Calculated properties

## Cd3 Sn1 Te4 in I$\bar{4}$2m
hybrid DFT (HSE06) results
E$_{form}$: -0.4 eV per atom